Calculated properties

Calculations on a neutral Rh-site vacancy (V_Rh) in Sr6RhPt [P-31c, No. 163] (32-atom cell, chemical potentials of the pure elements) with r2SCAN yield an E_f of 0.63 eV.

With PBEsol, we obtain for the Cs2BeO2(010) surface [C2/m, No. 12] (slab thickness = 5.9 Å) a computed Eg^dir of 2.054 eV.

With LDA, we obtain for a neutral H interstitial in Al2Se3 [P3m1] (45-atom cell, Se-rich) (remark: doubtful: it includes the strain energy of another functional's geometry) an E_f of 0.94 eV.

With PBEsol, we obtain for the (11-20) surface of Ru5Ni3 [P-6m2] (4.0 Å film) a surface energy of 3.19 J m⁻².

With LDA, we obtain for the (10-11) surface of CsNa2Bi [P-3m1] (8.9 Å film) (remark: doubtful: it includes the strain energy of another functional's geometry) a surface energy of 0.35 J m⁻².

With r2SCAN, we obtain for a Ca atom occupying a Mg lattice site (Ca_Mg) (2-fold site) in BaMg5Au2 [Immm, No. 71] (substitution level 1/20) a density of states within about 0.4 eV of the Fermi energy of 0.534 states/eV per atom.

With HSE06, we obtain for the (010) surface of Ta3Mo [Immm] (6.9 Å film) (remark: doubtful: it includes the strain energy of another functional's geometry) a surface energy of 2.89 J m⁻².

With LDA, we obtain for a S atom occupying an O lattice site (S_O) in CaSc2O4 [I4_1/amd, No. 141] (substitution level 1/16) (remark: doubtful: it includes the strain energy of another functional's geometry) a substitution energy E_sub of 3.56 eV.